Calculated properties

r2SCAN+SOC gives Sb substituting for Ir in L10 VIr (P4/mmm) (1 in 16) a DOS within ~0.4 eV of EF of 0.906 states/eV per atom. optB88-vdW gives δ-Pd2Al3 (P-3m1) a DOS within ~0.4 eV of EF of 0.238 states/eV per atom.